Relaxed structures from a DFT study of these cases:
- an O vacancy with added F near the interface of Al2O3 on In0.5Ga0.5As(110)
- an O vacancy near the interface of Al2O3 on In0.5Ga0.5As(110)

They can include metastable forms and reference structures, such as a clean host or a free molecule. Learned potentials proposed many of the starting structures, and made any amorphous part.

A periodic cell (Al60As54FGa30H4In24O90, charge -1), relaxed in r2SCAN:
263
Lattice="11.849 0 0 0 12.4576 0 0.4713 -0.3127 30.4117" pbc="T T T"
As 1.667 4.137 0.149
As 1.641 8.239 0.181
As 7.375 8.267 0.183
As 1.652 12.443 0.306
As 7.825 4.152 0.436
Ga 3.106 6.199 0.489
Ga 9.085 1.91 0.637
Ga 8.914 6.459 0.66
Ga 8.951 10.037 0.726
Ga 2.787 2.106 0.845
Ga 2.764 10.305 0.78
As 7.744 12.289 0.804
H 8.554 12.306 2.084
In 0.246 4.136 2.357
In 0.292 8.23 2.43
In 6.134 4.176 2.499
In 6.077 8.22 2.467
In 0.194 12.365 2.489
As 10.506 2.038 2.622
As 4.476 2.127 2.616
As 4.451 6.175 2.583
As 10.458 6.207 2.557
As 4.425 10.267 2.588
As 10.465 10.252 2.639
In 5.862 12.407 2.694
As 1.751 -0.049 4.62
Ga 9.027 2.028 4.642
As 1.714 4.128 4.578
As 7.686 4.115 4.617
Ga 9.061 6.194 4.63
As 1.761 8.229 4.611
As 7.657 8.249 4.581
As 7.626 -0.047 4.665
Ga 3.087 2.065 4.687
Ga 3.146 6.165 4.658
Ga 3.092 10.317 4.673
Ga 9.017 10.323 4.653
In 0.146 -0.039 6.691
As 4.464 2.042 6.749
As 10.386 2.025 6.715
In 0.135 4.105 6.671
In 6.088 4.104 6.71
As 4.481 6.17 6.725
As 10.39 6.181 6.716
In 6.08 8.245 6.683
In 0.134 8.257 6.665
As 4.486 10.33 6.704
As 10.391 10.342 6.702
In 6.066 -0.035 6.771
As 1.724 8.263 8.749
Ga 3.099 10.335 8.748
As 1.734 -0.042 8.776
As 7.669 -0.036 8.834
Ga 3.087 2.045 8.82
Ga 9.039 2.034 8.808
As 1.714 4.111 8.774
As 7.672 4.103 8.803
Ga 3.087 6.183 8.764
Ga 9.036 6.182 8.802
As 7.678 8.258 8.765
Ga 9.033 10.344 8.771
As 4.473 6.174 10.801
In 6.07 8.245 10.839
In 11.989 8.268 10.847
As 4.495 10.334 10.771
As 10.378 10.345 10.832
In 6.052 -0.02 10.908
In 11.991 -0.036 10.865
As 4.446 2.038 10.901
As 10.382 2.038 10.894
In 6.067 4.099 10.887
In 11.996 4.099 10.888
As 10.395 6.179 10.882
Ga 3.17 10.334 12.837
Ga 8.93 10.367 12.843
As 1.769 -0.075 12.923
Ga 3.126 6.181 12.858
As 7.632 8.243 12.937
As 1.771 8.266 12.89
As 7.605 0.002 13.006
Ga 3.126 2.016 13.02
Ga 8.998 2.045 12.978
As 1.775 4.102 12.95
As 7.622 4.122 13.001
Ga 9.013 6.183 12.958
As 10.274 10.306 14.85
As 4.586 10.411 14.836
In 11.86 -0.095 14.868
In 11.958 8.342 14.93
As 10.455 2.06 14.995
In 12.051 4.109 15.045
As 4.402 6.174 14.955
As 10.444 6.184 14.995
In 6.011 8.235 15.022
In 6.021 4.091 15.119
As 4.455 2.011 15.159
In 6.238 0.011 15.299
Ga 2.629 6.467 16.657
Ga 3.04 10.363 16.71
As 1.601 -0.066 16.921
Ga 8.918 10.287 16.918
Ga 2.789 2.049 17.03
As 7.924 3.832 16.98
Ga 9.021 6.021 17.009
As 7.585 8.079 17.134
As 1.419 8.518 17.114
As 1.509 4.282 17.317
As 7.803 -0.007 17.432
Ga 9.635 1.757 17.357
H 4.018 10.54 17.922
H 7.11 4.015 18.243
O 3.587 6.611 18.293
O 10.309 10.009 18.282
O 10.857 2.845 18.472
O 3.369 1.435 18.911
O 9.948 5.544 18.85
O 10.453 0.509 19.023
O 4.917 4.03 19.154
Al 11.34 4.476 19.162
Al 10.949 11.355 19.229
Al 2.085 0.12 19.308
Al 3.709 5.248 19.384
Al 6.979 8.454 19.548
O 5.077 9.023 19.486
Al 3.793 7.825 19.56
Al 9.713 9.1 19.713
O 8.02 9.869 19.663
O 0.771 11.186 19.722
O 8.727 7.659 19.869
Al 11.149 1.838 19.989
Al 3.971 2.661 20.021
O 6.233 11.534 20.079
Al 8.913 6.008 20.214
O 1.081 1.352 20.29
O 2.711 4.055 20.26
O 2.225 8.344 20.304
O 3.186 11.233 20.256
O 5.887 2.264 20.441
Al 6.189 3.982 20.402
O 7.268 5.366 20.447
O 0.634 5.657 20.395
Al 4.845 10.545 20.386
O 4.379 6.46 20.534
Al 1.85 10.079 20.522
O 11.249 8.56 20.641
Al 6.265 0.636 20.786
O 10.857 3.598 20.764
O 10.044 10.747 20.769
Al 8.052 11.169 20.78
Al 0.702 7.366 20.954
O 8.002 0.501 21.126
O 6.541 7.917 21.229
Al 1.634 4.641 21.549
Al 5.836 6.31 21.555
O 10.633 1.174 21.696
O 3.519 2.113 21.703
Al 1.823 1.788 21.818
O 5.432 4.495 21.929
O 9.662 5.902 21.872
Al 11.17 9.923 21.98
O 5.196 0.349 22.107
O 1.176 9.975 22.15
O 5.052 10.086 22.125
Al 8.971 1.391 22.246
Al 10.142 4.21 22.264
O 7.763 10.437 22.403
O 1.092 3.199 22.538
O 8.688 3.124 22.627
Al 6.595 9.049 22.598
O 0.686 7.075 22.673
O 2.653 5.373 22.782
O 1.39 0.497 22.981
Al 4.791 1.919 23.022
Al 11.44 0.411 23.072
Al 9.776 7.281 23.064
F 8.122 7.807 23.111
O 5.197 6.613 23.163
O 10.486 8.868 23.221
Al 4.79 11.491 23.249
O 11.015 11.231 23.307
Al 4.353 5.019 23.399
O 8.909 0.414 23.725
O 11.065 4.366 23.735
Al 1.949 9.625 23.704
O 6.432 1.931 23.894
Al 1.922 6.63 23.864
O 2.894 8.166 23.893
Al 7.95 11.341 23.944
Al 7.546 3.286 24.132
O 4.274 3.379 24.059
O 3.212 10.853 24.127
O 4.086 0.711 24.216
O 6.262 11.663 24.223
Al 0.42 2.995 24.307
O 6.034 8.774 24.254
O 11.145 1.548 24.382
Al 4.521 7.639 24.44
Al 2.336 0.559 24.497
Al 10.73 10.03 24.618
O 6.838 4.72 24.703
O 9.994 6.684 24.682
O 0.71 9.716 24.934
O 2.034 2.229 24.982
O 3.675 5.998 24.955
O 8.861 10.258 24.982
Al 9.464 1.265 25.241
Al 11.207 5.379 25.225
Al 5.983 0.648 25.282
O 8.783 2.911 25.365
O 0.896 6.401 25.384
Al 3.685 2.767 25.59
O 12.062 3.861 25.852
Al 6.518 8.504 25.944
O 2.06 -0.221 26.046
O 7.703 0.473 25.989
Al 3.316 10.987 25.956
O 7.469 6.993 26.147
Al 9.217 7.001 26.247
O 4.806 8.135 26.206
Al 6.803 5.292 26.335
O 4.909 11.441 26.342
O 5.023 1.801 26.369
O 10.766 10.29 26.405
O 2.989 3.972 26.747
Al 3.792 5.596 26.683
O 10.218 5.655 26.798
Al 0.658 9.937 26.782
Al 8.969 10.087 26.805
O 10.075 1.416 26.887
O 2.517 9.699 26.86
O 7.121 9.813 26.964
Al 1.176 6.8 27.125
Al 8.979 3.043 27.166
Al 1.311 3.664 27.22
O 5.359 5.369 27.199
O 9.425 8.361 27.339
O 7.741 4.309 27.506
O 2.884 6.942 27.466
O 12.15 8.26 27.594
Al 3.719 8.55 27.569
Al 7.903 0.335 27.747
Al 5.733 10.723 27.73
Al 1.761 0.322 27.801
O 0.939 1.974 27.807
O 0.757 5.253 27.96
O 0.499 11.463 27.965
O 9.069 11.465 27.994
Al 4.958 1.216 28.107
Al 11.086 1.851 28.24
O 6.268 -0.13 28.329
O 3.379 0.585 28.272
O 8.031 1.987 28.294
O 10.401 3.496 28.335
Al 10.878 5.193 28.367
O 4.713 9.58 28.547
Al 10.676 8.244 28.637
Al 10.725 11.476 28.781
Al 6.942 3.324 28.866
O 5.429 2.561 29.076
O 10.531 6.592 29.379
O 10.703 0.706 29.508
O 10.598 9.81 29.503
H 4.663 5.902 29.772

A periodic cell (Al60As54FGa30H4In24O90, net moment 1 μB), relaxed in r2SCAN:
263
Lattice="11.849 0 0 0 12.4576 0 0.4713 -0.3127 30.4117" pbc="T T T"
As 1.644 4.123 0.152
As 1.623 8.227 0.185
As 7.362 8.269 0.177
As 1.628 12.425 0.311
As 7.821 4.16 0.438
Ga 3.084 6.184 0.491
Ga 9.076 1.918 0.638
Ga 8.906 6.468 0.661
Ga 8.935 10.044 0.721
Ga 2.741 10.291 0.795
As 7.733 12.294 0.799
Ga 2.754 2.087 0.851
H 8.539 12.31 2.082
In 0.222 4.12 2.359
In 0.273 8.216 2.431
In 6.117 4.158 2.489
In 6.059 8.201 2.457
In 0.168 12.347 2.491
As 10.486 2.022 2.634
As 4.455 2.109 2.614
As 4.433 6.156 2.584
As 10.441 6.195 2.563
As 4.408 10.247 2.595
As 10.442 10.235 2.643
In 5.842 12.391 2.682
Ga 9.001 1.999 4.647
As 1.694 4.1 4.579
As 7.663 4.086 4.617
Ga 9.036 6.166 4.629
As 1.744 8.202 4.612
As 7.633 8.219 4.58
Ga 8.991 10.293 4.65
As 1.73 12.381 4.621
Ga 3.065 2.037 4.681
Ga 3.126 6.136 4.656
Ga 3.071 10.291 4.674
As 7.603 12.382 4.661
As 4.44 2.004 6.749
As 10.362 1.986 6.728
In 0.11 4.066 6.665
In 6.064 4.065 6.704
As 4.457 6.129 6.729
As 10.366 6.142 6.717
In 0.109 8.217 6.654
In 6.053 8.205 6.676
As 4.463 10.291 6.71
As 10.367 10.302 6.7
In 0.121 12.379 6.684
In 6.039 12.385 6.759
As 1.699 8.213 8.742
Ga 3.07 10.285 8.744
As 1.708 -0.09 8.774
As 7.647 -0.087 8.826
Ga 3.058 1.998 8.81
Ga 9.012 1.984 8.817
As 1.683 4.061 8.776
As 7.647 4.052 8.804
Ga 3.06 6.132 8.762
Ga 9.008 6.133 8.794
As 7.65 8.208 8.764
Ga 9.006 10.292 8.761
As 4.447 6.109 10.805
In 6.04 8.182 10.831
In 11.959 8.201 10.826
As 4.466 10.272 10.774
As 10.356 10.286 10.824
In 6.018 -0.079 10.879
In 11.966 -0.094 10.856
As 4.418 1.982 10.895
As 10.354 1.976 10.921
In 6.042 4.037 10.879
In 11.965 4.044 10.883
As 10.362 6.119 10.882
Ga 3.127 10.251 12.821
Ga 8.904 10.295 12.821
Ga 3.116 6.103 12.866
As 1.747 8.179 12.866
As 7.607 8.18 12.933
As 1.753 12.319 12.913
As 7.573 -0.07 12.99
Ga 3.093 1.963 13
Ga 8.956 1.983 12.995
As 1.736 4.035 12.956
As 7.595 4.059 13.007
Ga 8.987 6.117 12.952
As 10.285 10.23 14.806
In 11.94 8.233 14.893
As 4.484 10.272 14.862
In 11.875 12.286 14.87
As 10.438 1.965 15.034
As 4.402 6.106 14.969
As 10.405 6.098 14.995
In 6.014 8.159 15.025
In 6.027 4.017 15.134
In 12.038 4.049 15.07
In 6.053 -0.097 15.171
As 4.411 1.98 15.155
Ga 2.634 6.445 16.662
Ga 2.925 10.276 16.734
As 1.583 -0.08 16.943
Ga 8.968 10.093 16.87
Ga 2.77 2.049 17.041
As 7.938 3.738 17.038
Ga 9.044 5.942 17.049
As 7.913 -0.13 17.081
As 1.318 8.428 17.113
As 7.582 7.983 17.158
As 1.519 4.279 17.32
Ga 9.741 1.811 17.438
H 3.897 10.377 17.954
H 7.14 3.912 18.311
O 3.598 6.651 18.292
O 10.33 10.038 18.269
O 10.942 2.896 18.507
O 3.375 1.472 18.906
O 9.96 5.562 18.867
O 10.427 0.575 18.995
O 4.932 4.075 19.154
Al 11.384 4.535 19.209
Al 10.962 11.407 19.197
Al 2.103 0.156 19.323
Al 3.733 5.299 19.399
Al 3.827 7.879 19.547
O 5.123 9.074 19.48
Al 7.005 8.493 19.561
O 8.039 9.924 19.633
Al 9.745 9.143 19.717
O 0.773 11.233 19.735
O 8.758 7.71 19.886
Al 11.176 1.888 20.025
Al 3.984 2.705 20.016
O 6.256 11.62 19.997
Al 8.926 6.053 20.229
O 3.207 11.28 20.241
O 1.096 1.386 20.301
O 2.727 4.103 20.261
O 2.252 8.395 20.278
O 5.91 2.301 20.422
Al 6.207 4.022 20.404
O 7.283 5.41 20.44
O 0.647 5.691 20.387
Al 4.881 10.61 20.364
O 4.405 6.518 20.532
Al 1.871 10.123 20.521
O 11.283 8.611 20.628
O 10.062 10.793 20.748
Al 6.285 0.681 20.797
O 10.866 3.637 20.789
Al 8.092 11.202 20.784
Al 0.732 7.41 20.943
O 8.028 0.537 21.109
O 6.568 7.956 21.235
Al 1.657 4.685 21.563
Al 5.855 6.351 21.561
O 10.644 1.195 21.69
O 3.54 2.148 21.695
Al 1.844 1.827 21.831
O 5.452 4.534 21.927
O 9.669 5.941 21.884
Al 11.198 9.963 21.973
O 5.211 0.376 22.096
O 1.203 10.008 22.148
O 5.085 10.14 22.096
Al 8.983 1.426 22.251
Al 10.144 4.249 22.286
O 7.783 10.476 22.393
O 1.109 3.239 22.542
O 8.695 3.156 22.631
Al 6.61 9.09 22.6
O 0.728 7.097 22.655
O 2.688 5.403 22.787
O 1.405 0.531 22.982
Al 4.803 1.946 23.028
Al 11.455 0.443 23.076
Al 9.777 7.32 23.077
F 8.128 7.851 23.127
O 5.222 6.648 23.169
O 10.506 8.898 23.201
Al 4.799 11.522 23.246
O 11.031 11.261 23.297
Al 4.386 5.049 23.415
O 8.926 0.443 23.722
O 11.079 4.403 23.746
Al 1.969 9.65 23.707
O 6.442 1.95 23.89
Al 1.949 6.657 23.869
O 2.915 8.193 23.892
Al 7.965 11.374 23.95
Al 7.547 3.311 24.14
O 4.288 3.404 24.06
O 3.236 10.87 24.125
O 4.094 0.727 24.201
O 6.275 11.69 24.212
Al 0.434 3.03 24.317
O 6.04 8.821 24.251
O 11.155 1.585 24.378
Al 4.539 7.671 24.445
Al 2.347 0.594 24.501
Al 10.745 10.055 24.611
O 6.829 4.745 24.703
O 10.013 6.726 24.69
O 0.723 9.743 24.927
O 2.049 2.263 24.98
O 3.699 6.027 24.961
O 8.875 10.279 24.972
Al 9.472 1.295 25.245
Al 11.225 5.415 25.236
Al 5.984 0.655 25.295
O 8.789 2.94 25.365
O 0.915 6.434 25.384
Al 3.696 2.806 25.597
O 12.079 3.894 25.861
Al 6.535 8.539 25.94
O 2.076 -0.192 26.044
O 7.717 0.49 25.983
Al 3.335 11.018 25.954
O 7.483 7.025 26.138
O 4.825 8.165 26.205
Al 6.814 5.325 26.336
Al 9.231 7.033 26.256
O 4.93 11.485 26.333
O 5.023 1.823 26.365
O 10.779 10.317 26.394
Al 3.807 5.629 26.693
O 3 4.006 26.755
O 10.232 5.686 26.802
Al 0.669 9.966 26.779
Al 8.986 10.117 26.803
O 10.088 1.45 26.887
O 2.531 9.73 26.853
O 7.136 9.849 26.958
Al 1.191 6.833 27.129
Al 8.994 3.078 27.167
Al 1.323 3.695 27.235
O 5.375 5.401 27.207
O 9.437 8.394 27.346
O 7.757 4.346 27.503
O 2.9 6.977 27.468
O 12.161 8.293 27.595
Al 3.735 8.583 27.565
Al 7.918 0.365 27.745
Al 5.75 10.758 27.727
Al 1.77 0.347 27.802
O 0.949 1.998 27.808
O 0.77 5.288 27.966
O 0.505 11.491 27.962
O 9.086 11.495 27.991
Al 4.963 1.244 28.11
Al 11.096 1.879 28.246
O 6.281 -0.097 28.326
O 3.388 0.602 28.284
O 8.039 2.02 28.284
O 10.414 3.526 28.339
Al 10.891 5.224 28.374
O 4.726 9.617 28.537
Al 10.689 8.271 28.644
Al 10.735 11.502 28.791
Al 6.948 3.356 28.857
O 5.434 2.596 29.064
O 10.535 6.619 29.385
O 10.706 0.733 29.513
O 10.602 9.836 29.511
H 4.64 5.886 29.774

A periodic cell (Al60As54FGa30H4In24O90, net moment 1 μB), relaxed in r2SCAN:
263
Lattice="11.849 0 0 0 12.4576 0 0.4713 -0.3127 30.4117" pbc="T T T"
As 1.656 4.122 0.135
As 1.615 8.203 0.178
As 7.342 8.251 0.176
As 1.654 12.423 0.262
As 7.79 4.136 0.43
Ga 3.092 6.179 0.506
Ga 9.06 1.907 0.616
Ga 8.882 6.443 0.647
Ga 8.917 10.024 0.713
Ga 2.771 10.268 0.715
Ga 2.777 2.089 0.818
As 7.72 12.279 0.779
H 8.531 12.296 2.059
In 0.227 4.11 2.339
In 0.274 8.205 2.423
In 0.187 12.339 2.448
In 6.111 4.147 2.501
As 10.437 6.181 2.54
In 6.053 8.194 2.464
As 10.49 2.008 2.602
As 4.457 2.096 2.605
As 4.433 6.147 2.602
As 4.401 10.239 2.565
As 10.449 10.231 2.617
In 5.844 12.376 2.678
Ga 9.016 1.99 4.632
As 1.695 4.093 4.569
As 7.675 4.077 4.614
Ga 9.046 6.159 4.617
As 1.744 8.194 4.608
As 7.645 8.215 4.573
Ga 9.006 10.29 4.637
As 1.731 12.374 4.597
Ga 3.066 2.03 4.671
Ga 3.127 6.129 4.67
Ga 3.073 10.283 4.653
As 7.613 12.374 4.65
As 4.451 1.999 6.737
As 10.374 1.981 6.719
In 0.122 4.061 6.663
In 6.078 4.059 6.705
As 4.47 6.125 6.737
As 10.378 6.138 6.709
In 0.123 8.213 6.661
In 6.067 8.203 6.672
As 4.471 10.287 6.692
As 10.38 10.299 6.693
In 0.135 12.375 6.674
In 6.052 12.38 6.752
As 1.718 8.21 8.749
Ga 3.09 10.284 8.738
As 1.726 -0.091 8.765
As 7.663 -0.089 8.82
Ga 3.078 1.996 8.804
Ga 9.028 1.983 8.813
As 1.702 4.059 8.774
As 7.663 4.051 8.806
Ga 3.081 6.13 8.777
Ga 9.024 6.132 8.79
As 7.665 8.207 8.762
Ga 9.024 10.29 8.758
As 4.465 6.11 10.827
In 6.062 8.183 10.835
In 11.986 8.2 10.842
As 4.486 10.273 10.773
As 10.382 10.285 10.819
In 6.042 -0.079 10.88
In 11.99 -0.092 10.853
As 4.442 1.983 10.891
As 10.377 1.978 10.919
In 6.067 4.04 10.89
In 11.989 4.045 10.886
As 10.386 6.12 10.876
Ga 3.145 10.255 12.823
Ga 8.94 10.294 12.822
As 1.773 -0.133 12.916
Ga 3.139 6.105 12.897
As 1.769 8.182 12.892
As 7.638 8.182 12.932
As 7.608 -0.07 12.987
Ga 3.117 1.97 12.995
Ga 8.989 1.986 13.001
As 1.756 4.04 12.965
As 7.632 4.065 13.014
Ga 9.026 6.125 12.955
As 10.312 10.228 14.819
In 11.985 8.245 14.942
As 4.522 10.272 14.851
In 11.901 12.286 14.883
As 10.474 1.973 15.046
As 4.433 6.111 15.006
As 10.444 6.111 15.002
In 6.049 8.159 15.026
As 4.451 1.989 15.14
In 6.069 4.026 15.143
In 12.077 4.059 15.097
In 6.082 -0.094 15.162
Ga 2.686 6.431 16.737
Ga 3.009 10.277 16.755
As 1.652 -0.084 16.929
Ga 8.96 10.105 16.864
Ga 2.819 2.065 17.027
As 7.925 -0.114 17.075
As 7.98 3.763 17.056
Ga 9.086 5.97 17.056
As 7.583 7.99 17.177
As 1.392 8.441 17.158
As 1.558 4.276 17.345
Ga 9.771 1.848 17.447
H 4.011 10.38 17.965
H 7.181 3.939 18.326
O 10.341 10.066 18.259
O 3.634 6.654 18.395
O 10.975 2.937 18.528
O 10.038 5.622 18.843
O 3.423 1.491 18.884
O 10.439 0.616 18.969
O 5.078 4.111 19.247
Al 10.958 11.445 19.18
Al 2.111 0.189 19.3
Al 11.392 4.548 19.279
Al 3.878 5.318 19.489
Al 7.054 8.484 19.628
O 5.183 9.057 19.612
O 8.048 9.933 19.628
Al 3.896 7.863 19.653
Al 9.771 9.162 19.698
O 0.758 11.251 19.735
O 8.782 7.733 19.833
Al 11.175 1.928 20.042
Al 4.062 2.711 19.994
O 6.233 11.622 19.986
Al 9.048 6.108 20.236
O 3.179 11.297 20.221
O 1.109 1.414 20.269
O 2.828 4.123 20.261
O 0.715 5.691 20.42
O 2.305 8.39 20.357
Al 4.847 10.655 20.35
O 5.954 2.305 20.464
Al 6.355 4.011 20.51
O 7.418 5.431 20.506
Al 1.85 10.134 20.514
O 4.588 6.525 20.604
O 11.325 8.616 20.615
O 10.059 10.802 20.736
Al 6.307 0.674 20.798
O 10.804 3.673 20.839
Al 8.101 11.192 20.779
Al 0.785 7.411 20.903
O 8.051 0.501 21.04
O 6.745 7.989 21.406
O 10.67 1.127 21.639
O 3.549 2.114 21.628
Al 1.735 4.649 21.567
Al 6.014 6.352 21.671
Al 1.858 1.801 21.809
O 9.931 6.085 21.789
Al 11.181 10.007 21.959
O 5.244 0.39 22.105
O 5.725 4.519 22.103
O 1.182 10.007 22.144
O 4.967 10.217 22.121
Al 9.008 1.369 22.181
Al 9.958 4.334 22.367
O 7.716 10.518 22.402
O 8.657 3.034 22.472
O 1.154 3.217 22.525
Al 6.43 9.269 22.574
O 2.636 5.512 22.746
O 0.581 7.182 22.709
O 1.386 0.514 22.958
Al 4.774 1.978 22.974
Al 10.645 7.22 23.004
Al 11.447 0.447 23.063
O 10.373 8.94 23.125
O 5.307 6.665 23.244
O 11.021 11.268 23.311
Al 4.731 11.623 23.306
F 8.454 5.071 23.534
O 8.903 0.437 23.683
O 11.113 4.451 23.71
Al 4.812 4.993 23.738
Al 1.935 9.647 23.708
O 6.431 2.093 23.816
Al 1.978 6.626 23.898
O 2.9 8.186 23.884
O 4.143 3.374 23.991
Al 7.532 3.577 23.987
Al 7.921 11.403 23.97
O 4.025 0.749 24.132
O 3.157 10.893 24.135
O 6.113 8.833 24.229
O 11.105 1.638 24.306
Al 0.428 3.044 24.267
O 6.238 11.784 24.257
Al 2.3 0.549 24.494
Al 4.528 7.673 24.46
Al 10.68 10.041 24.589
O 10.207 6.842 24.659
O 6.316 4.625 24.848
O 0.66 9.667 24.902
O 1.988 2.212 25.001
O 3.757 6.011 25.005
O 8.817 10.275 24.966
Al 6.129 0.891 25.17
Al 9.418 1.396 25.159
Al 11.239 5.382 25.248
O 8.687 3.034 25.298
O 0.951 6.399 25.39
Al 3.637 2.763 25.55
O 12.072 3.87 25.841
O 7.746 0.568 25.932
Al 6.539 8.534 25.928
O 1.988 -0.235 26.035
O 7.477 6.976 26.019
Al 3.241 10.97 25.977
Al 9.239 7.029 26.135
O 4.818 8.197 26.185
O 5.018 1.804 26.293
Al 6.699 5.349 26.413
O 10.735 10.29 26.37
O 4.835 11.271 26.359
O 2.999 3.978 26.745
O 10.16 5.639 26.735
O 10.052 1.532 26.799
Al 3.79 5.612 26.751
Al 0.609 9.924 26.77
Al 8.952 10.097 26.793
O 2.456 9.667 26.862
O 7.121 9.809 26.987
Al 8.933 3.102 27.112
Al 1.172 6.824 27.141
Al 1.309 3.668 27.22
O 9.388 8.354 27.287
O 5.337 5.563 27.38
O 7.676 4.337 27.492
O 2.874 6.97 27.479
O 12.097 8.256 27.581
Al 3.718 8.57 27.57
Al 7.884 0.364 27.699
Al 5.703 10.696 27.74
Al 1.71 0.33 27.797
O 0.898 1.989 27.806
O 0.722 5.269 27.937
O 9.055 11.506 27.942
Al 4.937 1.207 28.036
O 0.453 11.461 27.954
O 3.348 0.607 28.192
Al 11.032 1.892 28.196
O 8.009 2.013 28.247
O 6.249 -0.123 28.252
O 10.345 3.532 28.322
Al 10.834 5.214 28.323
Al 10.614 8.243 28.61
O 4.697 9.557 28.607
Al 10.687 11.493 28.77
Al 6.913 3.322 28.857
O 5.396 2.555 29.009
O 10.478 6.595 29.344
O 10.654 0.735 29.46
O 10.535 9.816 29.466
H 4.669 5.883 29.817
